Relaxed structures from a DFT study of Ti substituting for Al at the coincidence interface of Al3Sc(111) with N-terminated wurtzite AlN(000-1)

They can include metastable forms and reference structures, such as a clean host or a free molecule. Learned potentials proposed many of the starting structures, and made any amorphous part.

A periodic cell (Al132N52Sc27Ti, net moment 1.3 μB), relaxed in r2SCAN with the first 42 atoms held:
212
Lattice="11.5584 0 0 -5.7792 10.0099 0 0.4357 -1.8215 26.6868" pbc="T T T"
Al 9.463 2.091 21.524
N 1.896 -0.734 21.646
N 5.02 0.044 21.645
N 8.093 0.797 21.587
N -0.288 1.554 21.588
N 5.932 3.157 21.632
N -2.54 3.924 21.591
N 0.586 4.606 21.641
N 3.678 5.422 21.628
N -1.651 6.96 21.646
N 4.521 8.515 21.634
N 2.839 2.342 21.706
N 6.767 6.238 21.708
N 1.432 7.695 21.701
Al 0.093 -0.245 22.242
Al 3.24 0.523 22.241
Al 6.345 1.363 22.238
Al 4.173 3.673 22.249
Al -1.172 5.153 22.244
Al 1.919 5.875 22.246
Al 4.947 6.727 22.242
Al -3.413 7.491 22.241
Al -0.34 8.261 22.237
Al 8.54 -0.987 22.253
Al 1.031 2.829 22.266
Al 7.252 4.425 22.26
Al 2.216 -0.417 24.783
Al 5.123 -0.433 24.786
Al 5.075 4.538 24.823
Al 2.209 4.629 24.821
Al -2.12 7.066 24.789
Al 3.72 7.064 24.816
Al 8.05 -0.421 24.884
Al 10.939 -0.405 24.853
Al 6.552 2.018 24.858
Al 0.74 2.106 24.886
Sc 3.612 2.074 24.883
Al 7.989 4.525 24.888
Al -0.712 4.599 24.859
Sc 6.587 7.032 24.88
Sc 0.801 7.121 24.885
Sc 9.444 2.069 24.973
Al 3.241 2.206 0.538
Al 1.779 4.738 0.544
Al 4.678 4.701 0.524
Al 0.333 7.227 0.523
Al 6.11 7.197 0.541
Al -3.984 9.729 0.538
Al -1.11 9.721 0.538
Al 1.817 9.719 0.539
Al 4.694 9.727 0.522
Sc 0.372 2.237 0.58
Sc 6.133 2.18 0.576
Al 9.035 2.205 0.576
Al -1.104 4.737 0.579
Al 7.551 4.7 0.578
Sc -2.578 7.227 0.581
Sc 3.236 7.218 0.58
Al 0.356 0.541 2.926
Sc 3.24 0.535 2.918
Al 6.133 0.53 2.921
Sc 9.027 0.527 2.918
Al -1.091 3.042 2.945
Al 1.799 3.045 2.923
Al 4.684 3.03 2.927
Al 7.575 3.031 2.944
Al -2.547 5.539 2.945
Al 3.237 5.542 2.93
Sc 6.117 5.534 2.922
Sc 0.352 5.551 2.923
Al -3.993 8.042 2.921
Al -1.101 8.045 2.923
Al 1.799 8.043 2.927
Al 4.682 8.036 2.927
Al 7.584 1.35 5.298
Al 1.794 1.363 5.284
Al 4.697 1.359 5.293
Al 10.467 1.354 5.296
Al 0.36 3.877 5.299
Sc 3.245 3.862 5.296
Al 6.128 3.866 5.306
Sc 9.021 3.862 5.339
Al -1.085 6.365 5.304
Al 1.802 6.368 5.306
Al 4.684 6.362 5.308
Al 7.56 6.361 5.297
Al -2.54 8.861 5.285
Sc 0.356 8.865 5.277
Al 3.245 8.863 5.301
Sc 6.129 8.862 5.279
Al 1.826 -0.272 7.646
Sc 0.358 2.241 7.645
Sc 6.18 2.167 7.638
Sc -2.583 7.162 7.648
Al 4.644 -0.321 7.664
Al 7.539 -0.336 7.685
Al 10.475 -0.285 7.66
Al 3.276 2.131 7.685
Al 9.033 2.187 7.707
Al -1.087 4.697 7.711
Al 1.833 4.68 7.69
Al 4.71 4.667 7.689
Al 7.569 4.688 7.723
Al 0.33 7.183 7.657
Sc 3.247 7.195 7.7
Al 6.128 7.224 7.694
Al 0.498 0.64 9.892
Al -1.244 8.048 9.896
Al 5.96 0.315 10.012
Al 4.73 2.801 9.977
Al 2.031 2.97 10.018
Al 4.698 8.127 10.04
Al -4.029 8.282 10.02
Sc 8.951 0.523 10.07
Al -1.061 3.028 10.14
Al 7.668 3.033 10.106
Al -2.52 5.51 10.099
Sc 0.414 5.451 10.091
Al 3.315 5.5 10.055
Sc 6.171 5.578 10.129
Al 1.734 7.981 10.056
Sc 3.253 0.575 11.971
Sc 0.086 -0.556 12.301
Ti 6.287 1.757 12.269
Al 0.782 2.737 12.337
Sc 3.83 3.842 12.32
Al -3.233 7.3 12.33
Sc -0.002 8.447 12.293
Al 9.274 2.217 12.426
Al -1.253 5.018 12.43
Al 1.932 6.207 12.424
Al 4.759 6.649 12.433
Al 2.988 8.886 12.434
Al 7.463 4.441 12.456
N 3.215 0.56 14.162
N 6.349 1.374 14.251
N 0.967 2.867 14.281
N -3.428 7.47 14.264
N 8.561 -0.967 14.387
N 0.12 -0.231 14.375
N 9.448 2.089 14.36
N 4.075 3.663 14.38
N 7.246 4.444 14.381
N -1.196 5.176 14.358
N 1.887 5.959 14.37
N 5.005 6.712 14.379
N -0.312 8.28 14.352
Al 1.927 -0.727 14.807
Al 4.986 0.082 14.783
Al 2.759 2.329 14.804
Al 5.874 3.179 14.836
Al -1.637 6.985 14.837
Al 8.113 0.823 14.855
Al -0.344 1.564 14.863
Al -2.538 3.894 14.877
Al 0.574 4.667 14.854
Al 3.656 5.455 14.905
Al 6.784 6.226 14.859
Al 1.453 7.753 14.887
Al 4.554 8.505 14.89
N 1.924 -0.732 16.724
N 4.998 0.069 16.709
N 2.775 2.333 16.718
N 5.896 3.137 16.743
N -1.66 6.979 16.746
N 8.112 0.827 16.79
N -0.334 1.585 16.792
N -2.541 3.888 16.805
N 0.575 4.653 16.76
N 3.669 5.441 16.798
N 6.791 6.227 16.761
N 1.444 7.742 16.779
N 4.557 8.509 16.786
Al 8.555 -0.994 17.293
Al 0.135 -0.234 17.263
Al 3.23 0.559 17.287
Al 6.318 1.345 17.275
Al 9.452 2.097 17.333
Al 1.026 2.865 17.288
Al 4.108 3.628 17.272
Al 7.22 4.429 17.279
Al -1.195 5.19 17.282
Al 1.89 5.949 17.312
Al 5.012 6.718 17.312
Al -3.429 7.488 17.299
Al -0.333 8.275 17.272
N 8.543 -1.013 19.194
N 0.137 -0.247 19.171
N 3.23 0.555 19.196
N 6.311 1.336 19.175
N 1.054 2.858 19.188
N 4.123 3.628 19.186
N 7.215 4.443 19.186
N -1.188 5.198 19.183
N 1.891 5.937 19.211
N 5.008 6.717 19.212
N -3.432 7.483 19.206
N -0.327 8.268 19.191
N 9.459 2.093 19.331
Al 1.908 -0.738 19.744
Al 5 0.043 19.742
Al 8.039 0.744 19.682
Al -0.217 1.542 19.68
Al 5.901 3.143 19.736
Al -2.567 3.998 19.681
Al 0.58 4.644 19.747
Al 3.675 5.425 19.732
Al -1.649 6.984 19.741
Al 4.55 8.508 19.737
Al 2.824 2.35 19.772
Al 6.773 6.23 19.773
Al 1.434 7.714 19.765

A periodic cell (Al132N52Sc27Ti, net moment 1.9 μB), relaxed in r2SCAN with the first 42 atoms held:
212
Lattice="11.5584 0 0 -5.7792 10.0099 0 0.4357 -1.8215 26.6868" pbc="T T T"
Al 9.463 2.091 21.524
N 1.896 -0.734 21.646
N 5.02 0.044 21.645
N 8.093 0.797 21.587
N -0.288 1.554 21.588
N 5.932 3.157 21.632
N -2.54 3.924 21.591
N 0.586 4.606 21.641
N 3.678 5.422 21.628
N -1.651 6.96 21.646
N 4.521 8.515 21.634
N 2.839 2.342 21.706
N 6.767 6.238 21.708
N 1.432 7.695 21.701
Al 0.093 -0.245 22.242
Al 3.24 0.523 22.241
Al 6.345 1.363 22.238
Al 4.173 3.673 22.249
Al -1.172 5.153 22.244
Al 1.919 5.875 22.246
Al 4.947 6.727 22.242
Al -3.413 7.491 22.241
Al -0.34 8.261 22.237
Al 8.54 -0.987 22.253
Al 1.031 2.829 22.266
Al 7.252 4.425 22.26
Al 2.216 -0.417 24.783
Al 5.123 -0.433 24.786
Al 5.075 4.538 24.823
Al 2.209 4.629 24.821
Al -2.12 7.066 24.789
Al 3.72 7.064 24.816
Al 8.05 -0.421 24.884
Al 10.939 -0.405 24.853
Al 6.552 2.018 24.858
Al 0.74 2.106 24.886
Sc 3.612 2.074 24.883
Al 7.989 4.525 24.888
Al -0.712 4.599 24.859
Sc 6.587 7.032 24.88
Sc 0.801 7.121 24.885
Sc 9.444 2.069 24.973
Al 3.231 2.216 0.535
Al 4.67 4.713 0.521
Al 1.768 4.751 0.538
Al 0.323 7.239 0.521
Al 6.102 7.211 0.539
Al -3.995 9.74 0.535
Al -1.12 9.733 0.534
Al 1.808 9.731 0.539
Al 4.686 9.738 0.521
Sc 0.361 2.25 0.577
Sc 6.124 2.191 0.576
Al 9.026 2.215 0.576
Al -1.114 4.749 0.577
Al 7.541 4.714 0.575
Sc -2.587 7.24 0.579
Sc 3.226 7.232 0.577
Sc 9.011 0.548 2.92
Al 0.338 0.56 2.921
Sc 3.221 0.558 2.911
Al 6.116 0.551 2.917
Al -1.109 3.064 2.943
Al 1.78 3.066 2.914
Al 4.668 3.052 2.92
Al 7.557 3.053 2.942
Al -2.566 5.564 2.945
Sc 0.334 5.574 2.913
Al 3.219 5.566 2.924
Sc 6.1 5.56 2.919
Al -4.011 8.065 2.917
Al -1.119 8.069 2.921
Al 1.783 8.066 2.924
Al 4.668 8.061 2.922
Al 1.769 1.395 5.282
Al 4.669 1.393 5.281
Al 7.56 1.381 5.292
Al 10.435 1.38 5.31
Al 0.332 3.912 5.292
Sc 3.216 3.899 5.269
Al 6.103 3.894 5.296
Sc 8.994 3.895 5.33
Al -1.112 6.399 5.297
Al 1.766 6.394 5.295
Al 4.663 6.397 5.304
Al 7.53 6.394 5.303
Al -2.565 8.894 5.284
Sc 0.335 8.899 5.272
Al 3.223 8.899 5.303
Sc 6.108 8.896 5.278
Al 4.603 -0.279 7.637
Al 3.24 2.181 7.64
Sc 0.326 2.287 7.643
Al 7.516 -0.309 7.688
Al 10.447 -0.281 7.71
Al 1.8 -0.224 7.66
Sc 6.152 2.193 7.657
Al 9.001 2.218 7.703
Al -1.117 4.739 7.699
Al 1.802 4.705 7.685
Al 4.677 4.708 7.658
Al 7.535 4.727 7.705
Sc -2.616 7.203 7.651
Al 0.29 7.226 7.665
Sc 3.191 7.21 7.669
Al 6.073 7.294 7.74
Al 0.353 0.636 9.876
Al 4.679 2.876 9.906
Al -1.344 8.134 9.912
Al 5.876 0.377 10.026
Al 1.991 2.966 10.019
Al 3.287 5.538 10.046
Al 1.702 8.008 10.032
Al -4.15 8.296 10.025
Sc 8.847 0.587 10.126
Al -1.129 3.066 10.114
Al 7.521 3.057 10.14
Sc 0.36 5.48 10.088
Al -2.557 5.555 10.128
Sc 6.159 5.601 10.108
Ti 4.571 8.151 10.161
Sc 3.249 0.557 11.969
Sc 0.086 -0.51 12.313
Al 6.507 1.456 12.344
Al 0.77 2.687 12.346
Sc 3.801 3.829 12.296
Al -3.193 7.359 12.313
Sc -0.049 8.346 12.294
Al 7.422 4.447 12.44
Al -1.26 4.977 12.44
Al 1.937 6.196 12.43
Al 4.793 6.593 12.425
Al 2.911 8.866 12.422
Al 9.349 2.255 12.457
N 3.246 0.547 14.158
N 6.387 1.337 14.292
N 0.987 2.853 14.295
N -3.421 7.454 14.254
N 0.129 -0.244 14.397
N 9.46 2.081 14.383
N 4.11 3.627 14.352
N 7.239 4.411 14.361
N -1.195 5.162 14.367
N 1.896 5.931 14.377
N 5.014 6.712 14.364
N -0.304 8.264 14.361
N 2.823 9.024 14.385
Al 1.943 -0.74 14.804
Al 5.011 0.062 14.802
Al 2.78 2.314 14.804
Al 5.894 3.13 14.839
Al 6.79 6.206 14.846
Al -1.632 6.969 14.842
Al 8.145 0.799 14.882
Al -0.327 1.556 14.875
Al -2.539 3.882 14.88
Al 0.58 4.649 14.86
Al 3.676 5.429 14.882
Al 1.475 7.737 14.872
Al 4.575 8.489 14.914
N 1.937 -0.743 16.723
N 5.01 0.056 16.721
N 2.789 2.322 16.718
N 5.906 3.121 16.748
N -1.654 6.968 16.749
N 8.13 0.809 16.809
N -0.323 1.576 16.802
N -2.539 3.879 16.809
N 0.58 4.642 16.765
N 3.683 5.423 16.783
N 6.799 6.212 16.751
N 1.458 7.732 16.771
N 4.57 8.492 16.8
Al 8.566 -1.012 17.304
Al 0.148 -0.244 17.266
Al 3.242 0.547 17.291
Al 6.331 1.331 17.282
Al 9.463 2.089 17.34
Al 1.038 2.856 17.29
Al 4.12 3.616 17.275
Al 7.225 4.417 17.283
Al -1.19 5.179 17.283
Al 1.902 5.936 17.302
Al 5.022 6.699 17.313
Al -3.422 7.477 17.298
Al -0.32 8.261 17.272
N 8.548 -1.023 19.201
N 0.144 -0.253 19.174
N 3.235 0.548 19.198
N 6.317 1.329 19.18
N 1.061 2.852 19.19
N 4.129 3.622 19.188
N 7.219 4.438 19.188
N -1.183 5.192 19.183
N 1.899 5.931 19.205
N 5.013 6.707 19.212
N -3.429 7.476 19.205
N -0.32 8.259 19.191
N 9.464 2.089 19.335
Al 1.912 -0.744 19.745
Al 5.005 0.036 19.743
Al 8.046 0.738 19.682
Al -0.212 1.537 19.681
Al 5.905 3.137 19.738
Al -2.563 3.994 19.682
Al 0.585 4.639 19.746
Al 3.68 5.418 19.733
Al -1.645 6.978 19.741
Al 4.556 8.5 19.737
Al 2.829 2.344 19.773
Al 6.777 6.224 19.775
Al 1.439 7.706 19.766

A slab (Al132N52Sc27Ti, net moment 5.2 μB), relaxed in r2SCAN with the first 42 atoms held:
212
Lattice="11.5584 0 0 -5.7792 10.0099 0 0 0 37.7" pbc="T T F"
N 8.093 0.797 13.529
N -0.288 1.554 13.53
Al 9.463 2.091 13.466
N 9.018 3.924 13.533
N 5.02 0.044 13.587
N 2.839 2.342 13.647
N 5.932 3.157 13.574
N 0.586 4.606 13.583
N 3.678 5.422 13.57
N 6.767 6.238 13.65
N -1.651 6.96 13.588
N 1.432 7.695 13.643
N 4.521 8.515 13.576
N -3.883 9.276 13.588
Al 3.24 0.523 14.183
Al 6.345 1.363 14.18
Al 1.031 2.829 14.208
Al 4.173 3.673 14.19
Al 7.252 4.425 14.202
Al -1.172 5.153 14.186
Al 1.919 5.875 14.188
Al 4.947 6.727 14.184
Al -3.413 7.491 14.183
Al -0.34 8.261 14.179
Al 2.761 9.023 14.195
Al 5.872 9.765 14.184
Al -2.12 7.066 16.731
Al -3.563 9.593 16.725
Al -0.656 9.577 16.728
Al 6.552 2.018 16.8
Al 0.74 2.106 16.828
Sc 3.612 2.074 16.824
Al 5.075 4.538 16.765
Al 7.989 4.525 16.83
Al -0.712 4.599 16.801
Al 2.209 4.629 16.763
Sc 6.587 7.032 16.822
Sc 0.801 7.121 16.827
Al 3.72 7.064 16.758
Al 2.271 9.589 16.826
Al 5.16 9.605 16.795
Sc 9.444 2.069 16.915
N 3.24 0.551 6.542
N 4.124 3.631 6.534
N 1.892 5.927 6.54
N 5.008 6.716 6.501
N -3.433 7.481 6.542
N -0.328 8.248 6.52
N 6.351 1.312 6.553
N 0.997 2.846 6.593
N 7.237 4.399 6.554
N -1.214 5.17 6.566
N 2.786 9.017 6.56
N 5.895 9.795 6.62
Al 5.07 0.016 6.835
N 9.461 2.09 6.816
Al 0.518 4.604 6.85
Al -1.601 6.952 6.842
Al 4.616 8.488 6.845
Al 8.087 0.833 6.874
Al -0.297 1.562 6.861
Al 2.733 2.362 6.864
Al 5.918 3.054 6.857
Al 9.06 3.909 6.876
Al 3.721 5.473 6.853
Al 6.728 6.217 6.851
Al 1.393 7.744 6.859
Al -3.928 9.295 6.878
N 4.982 0.037 8.81
Al 9.452 2.083 8.835
N 2.843 2.329 8.799
N 5.895 3.166 8.798
N 0.59 4.685 8.816
N 3.657 5.402 8.8
N 6.806 6.215 8.793
N -1.682 6.985 8.814
N 1.465 7.715 8.797
N 4.522 8.493 8.817
N -3.842 9.263 8.815
N 8.103 0.757 8.889
N 8.976 3.917 8.889
N -0.308 1.581 8.968
Al 6.318 1.326 9.183
Al 1.042 2.875 9.184
Al -1.202 5.192 9.195
Al 5 6.709 9.204
Al -0.334 8.254 9.205
Al 5.893 9.766 9.17
Al 3.244 0.541 9.296
Al 4.125 3.63 9.288
Al 7.218 4.434 9.29
Al 1.899 5.936 9.291
Al -3.424 7.479 9.296
Al 2.778 8.988 9.296
N 6.309 1.343 11.149
N 3.227 0.55 11.218
N 1.07 2.87 11.162
N 4.128 3.632 11.204
N 7.208 4.443 11.202
N -1.182 5.19 11.159
N 1.904 5.94 11.21
N 5.007 6.704 11.17
N -3.436 7.475 11.219
N -0.318 8.253 11.18
N 2.762 8.981 11.21
N 5.908 9.738 11.15
Al 8.073 0.779 11.544
Al -0.274 1.557 11.456
N 9.448 2.096 11.455
Al 5.014 0.041 11.64
Al 9.009 3.948 11.551
Al 0.577 4.636 11.643
Al -1.644 6.965 11.643
Al 4.556 8.501 11.639
Al 2.809 2.349 11.678
Al 5.908 3.131 11.657
Al 3.682 5.429 11.652
Al 6.768 6.224 11.681
Al 1.435 7.714 11.678
Al -3.892 9.273 11.657
Sc 0.805 0.429 19.222
Al 3.676 0.388 19.167
Sc 6.567 0.367 19.22
Al 9.47 0.383 19.204
Al -0.662 2.933 19.207
Al 2.206 2.934 19.171
Al 5.119 2.895 19.15
Al 7.976 2.897 19.205
Sc -2.148 5.419 19.224
Al 0.765 5.409 19.153
Sc 3.669 5.41 19.225
Al 6.543 5.382 19.172
Al -3.547 7.926 19.17
Al -0.682 7.911 19.167
Al 2.253 7.909 19.172
Al 5.121 7.923 19.151
Al 5.114 1.231 21.548
Sc -2.107 8.744 21.547
Al -0.654 1.238 21.569
Al 2.225 1.241 21.557
Al 8.004 1.231 21.567
Al -2.115 3.749 21.572
Al 3.666 3.745 21.556
Sc 6.547 3.734 21.554
Sc 0.782 3.754 21.556
Al -3.56 6.242 21.563
Al -0.671 6.246 21.554
Al 2.231 6.243 21.558
Al 5.117 6.24 21.564
Al -4.994 8.746 21.559
Al 0.784 8.739 21.553
Sc 3.675 8.737 21.556
Al 0.777 2.064 23.916
Sc 3.669 2.075 23.912
Al 6.565 2.081 23.928
Sc 9.451 2.074 23.936
Al -0.662 4.575 23.937
Al 2.224 4.578 23.931
Al 5.116 4.577 23.916
Al 8.003 4.573 23.926
Al -2.11 7.072 23.918
Sc 0.784 7.076 23.918
Al 3.676 7.074 23.927
Sc 6.561 7.074 23.942
Al -3.558 9.577 23.906
Al -0.657 9.583 23.913
Al 2.23 9.578 23.932
Al 5.124 9.583 23.917
Al 3.667 0.379 26.241
Sc 0.78 0.394 26.281
Sc 6.571 0.416 26.262
Al 9.458 0.409 26.309
Al -0.683 2.9 26.309
Al 2.23 2.885 26.275
Al 5.133 2.926 26.272
Al 8.002 2.923 26.32
Sc -2.104 5.41 26.288
Sc 3.696 5.399 26.284
Al 6.577 5.383 26.316
Al 0.809 5.452 26.341
Al -3.536 7.907 26.299
Al -0.666 7.916 26.258
Al 2.233 7.877 26.326
Al 5.116 7.918 26.305
Al 4.988 1.316 28.467
Al 0.815 8.611 28.496
Sc 0.773 3.687 28.601
Al -0.594 6.275 28.646
Al 2.213 1.2 28.674
Al 8.158 1.363 28.676
Al 3.644 3.749 28.663
Al -3.53 6.211 28.678
Al 5.118 6.259 28.675
Al -4.966 8.748 28.682
Sc -2.052 8.775 28.663
Sc 3.665 8.785 28.684
Al -0.66 1.231 28.797
Sc 6.541 3.714 28.763
Al -2.092 3.765 28.808
Ti 2.285 6.181 28.865
Al 6.403 0.386 30.459
Sc 3.833 1.97 30.95
Al -2.14 6.832 30.936
Al 0.894 2.002 31.028
Al -0.411 4.749 30.978
Al 4.813 4.72 31.038
Sc 6.617 7.005 31.03
Al 3.759 7.133 31.032
Sc 0.776 7.367 31.01
Al 5.302 9.58 31.012
Al -3.601 9.565 31.087
Al 2.194 4.499 31.178

A slab (Al132N52Sc27Ti, net moment 5.8 μB), relaxed in r2SCAN with the first 42 atoms held:
212
Lattice="11.5584 0 0 -5.7792 10.0099 0 0 0 37.7" pbc="T T F"
N 8.093 0.797 13.529
N -0.288 1.554 13.53
Al 9.463 2.091 13.466
N 9.018 3.924 13.533
N 5.02 0.044 13.587
N 2.839 2.342 13.647
N 5.932 3.157 13.574
N 0.586 4.606 13.583
N 3.678 5.422 13.57
N 6.767 6.238 13.65
N -1.651 6.96 13.588
N 1.432 7.695 13.643
N 4.521 8.515 13.576
N -3.883 9.276 13.588
Al 3.24 0.523 14.183
Al 6.345 1.363 14.18
Al 1.031 2.829 14.208
Al 4.173 3.673 14.19
Al 7.252 4.425 14.202
Al -1.172 5.153 14.186
Al 1.919 5.875 14.188
Al 4.947 6.727 14.184
Al -3.413 7.491 14.183
Al -0.34 8.261 14.179
Al 2.761 9.023 14.195
Al 5.872 9.765 14.184
Al -2.12 7.066 16.731
Al -3.563 9.593 16.725
Al -0.656 9.577 16.728
Al 6.552 2.018 16.8
Al 0.74 2.106 16.828
Sc 3.612 2.074 16.824
Al 5.075 4.538 16.765
Al 7.989 4.525 16.83
Al -0.712 4.599 16.801
Al 2.209 4.629 16.763
Sc 6.587 7.032 16.822
Sc 0.801 7.121 16.827
Al 3.72 7.064 16.758
Al 2.271 9.589 16.826
Al 5.16 9.605 16.795
Sc 9.444 2.069 16.915
N 3.24 0.551 6.542
N 4.124 3.631 6.534
N 1.892 5.927 6.54
N 5.008 6.716 6.501
N -3.433 7.481 6.542
N -0.328 8.248 6.52
N 6.351 1.312 6.554
N 0.998 2.846 6.59
N 7.237 4.399 6.554
N -1.213 5.17 6.566
N 2.786 9.017 6.56
N 5.895 9.795 6.615
Al 5.07 0.016 6.836
N 9.461 2.089 6.814
Al 0.519 4.604 6.85
Al -1.601 6.952 6.843
Al 4.616 8.488 6.845
Al 8.087 0.833 6.874
Al -0.296 1.562 6.86
Al 2.733 2.362 6.863
Al 5.918 3.053 6.857
Al 9.06 3.909 6.875
Al 3.721 5.473 6.853
Al 6.728 6.217 6.851
Al 1.394 7.744 6.859
Al -3.929 9.295 6.878
N 4.981 0.037 8.81
Al 9.452 2.083 8.833
N 2.843 2.329 8.798
N 5.895 3.166 8.798
N 0.59 4.684 8.816
N 3.657 5.402 8.8
N 6.806 6.215 8.793
N -1.682 6.985 8.814
N 1.465 7.715 8.797
N 4.523 8.494 8.816
N -3.842 9.263 8.815
N 8.104 0.757 8.889
N 8.976 3.917 8.889
N -0.307 1.581 8.966
Al 6.319 1.326 9.183
Al 1.042 2.874 9.186
Al -1.202 5.192 9.195
Al 5 6.709 9.203
Al -0.334 8.254 9.205
Al 5.893 9.766 9.172
Al 3.244 0.541 9.296
Al 4.126 3.63 9.287
Al 7.218 4.434 9.29
Al 1.899 5.936 9.291
Al -3.424 7.479 9.295
Al 2.779 8.988 9.296
N 6.309 1.343 11.149
N 3.227 0.55 11.217
N 1.07 2.87 11.162
N 4.128 3.632 11.203
N 7.208 4.443 11.202
N -1.182 5.19 11.159
N 1.904 5.939 11.21
N 5.007 6.704 11.169
N -3.436 7.475 11.218
N -0.317 8.253 11.18
N 2.762 8.981 11.209
N 5.908 9.738 11.151
Al 8.073 0.78 11.543
Al -0.274 1.557 11.46
N 9.448 2.096 11.456
Al 5.015 0.04 11.64
Al 9.009 3.947 11.551
Al 0.578 4.636 11.643
Al -1.644 6.965 11.643
Al 4.556 8.501 11.639
Al 2.809 2.349 11.678
Al 5.908 3.131 11.657
Al 3.682 5.429 11.652
Al 6.768 6.224 11.681
Al 1.436 7.714 11.679
Al -3.891 9.273 11.657
Al 5.12 2.895 19.15
Sc 0.804 0.429 19.225
Al 3.675 0.388 19.168
Sc 6.566 0.367 19.219
Al 9.47 0.385 19.205
Al -0.664 2.931 19.207
Al 2.206 2.934 19.171
Al 7.978 2.895 19.204
Sc -2.148 5.42 19.221
Al 0.765 5.407 19.152
Sc 3.67 5.41 19.225
Al 6.543 5.382 19.171
Al -3.548 7.926 19.171
Al -0.683 7.912 19.168
Al 2.256 7.91 19.172
Al 5.12 7.924 19.153
Al 5.114 1.232 21.548
Al -0.656 1.238 21.571
Al 2.223 1.243 21.561
Al 8.006 1.233 21.564
Al -2.117 3.746 21.565
Al 3.667 3.745 21.556
Sc 6.548 3.732 21.551
Sc 0.78 3.751 21.554
Al -3.562 6.242 21.561
Al -0.673 6.245 21.553
Al 2.235 6.242 21.558
Al 5.117 6.241 21.564
Al -4.996 8.749 21.566
Sc -2.109 8.747 21.552
Al 0.784 8.741 21.554
Sc 3.677 8.742 21.56
Al 0.778 2.074 23.931
Sc 3.674 2.072 23.91
Al 6.565 2.078 23.931
Sc 9.45 2.073 23.938
Al -0.668 4.57 23.924
Al 2.241 4.582 23.912
Al 5.115 4.579 23.915
Al 8 4.571 23.92
Al -2.115 7.078 23.912
Sc 0.782 7.08 23.911
Al 3.68 7.066 23.918
Sc 6.561 7.076 23.944
Al -3.559 9.579 23.919
Al -0.663 9.581 23.917
Al 2.233 9.584 23.934
Al 5.112 9.583 23.941
Sc 0.788 0.404 26.29
Al 3.667 0.379 26.272
Sc 6.57 0.41 26.262
Al 2.26 2.891 26.268
Al 5.136 2.925 26.274
Al 7.997 2.912 26.316
Sc -2.117 5.411 26.253
Al 0.788 5.417 26.254
Sc 3.682 5.409 26.297
Al 6.561 5.383 26.305
Al -3.546 7.911 26.326
Al -0.683 7.914 26.255
Al 2.257 7.924 26.27
Al 5.119 7.917 26.321
Al 9.483 0.459 26.405
Al -0.696 2.87 26.368
Al 5.017 1.289 28.49
Al 0.78 8.593 28.473
Sc 0.868 3.764 28.557
Al -3.549 6.204 28.647
Al -0.65 6.213 28.603
Al 2.193 1.215 28.688
Al 8.166 1.324 28.695
Al -2.075 3.728 28.671
Al 3.699 3.76 28.708
Al 2.269 6.226 28.675
Al 5.117 6.225 28.707
Sc -2.042 8.733 28.741
Sc 3.627 8.74 28.725
Al -5.007 8.783 28.687
Sc 6.536 3.717 28.761
Ti -0.619 1.309 28.939
Al 6.391 0.242 30.479
Al -0.486 4.479 30.917
Al -2.118 6.636 30.911
Sc 0.746 7.139 30.93
Sc 3.886 1.971 30.971
Sc 6.6 6.981 31.022
Al 5.206 9.545 30.993
Al 0.972 2.04 31.067
Al 2.271 4.532 31.13
Al 4.955 4.628 31.117
Al 3.686 6.968 31.07
Al -3.712 9.607 31.058
